We ran r2SCAN+SOC on orthorhombic CaLaGaSn (Amm2, orthorhombic) and found that its formation energy is -0.76 eV atom⁻¹.

When trigonal In2CoAu3Sn3 (P3m1, trigonal) (in the unit cell of In2AgAu3Sn3) is calculated with HSE06 (remark: doubtful), the spin polarization near the Fermi level is -10.95 %.

When triclinic Ge3SbO4F3 (P1, triclinic) (in the unit cell of Ge3PO4F3) is calculated with HSE06, the computed direct gap Eg,dir is 3.529 eV.

We ran vdW-DF2 on monoclinic La2Pd2Au3 (C2/m, monoclinic) and found that its mean density of states in a window of roughly ±0.2 eV centred on EF is 0.450 states/eV per atom.